{"formula": "NbTi", "sg": "P-6m2", "case": "1 + 1 superlattice", "xc": "HSE", "density of states within about 0.4 eV of the Fermi level [states/eV per atom]": 0.955}
{"formula": "La2CoNiCu2Si4", "sg": "P21/m", "case": "2 + 2 superlattice", "xc": "PET-OMat-S (machine-learned potential)", "shear modulus (Hill average) [GPa]": 57.56, "Young's modulus (Hill average) [GPa]": 147.4, "Poisson's ratio (Hill average)": 0.281, "longitudinal speed of sound in a polycrystal [km/s]": 5.453, "transverse speed of sound in a polycrystal [km/s]": 3.009, "elastic Debye temperature [K]": 391.5}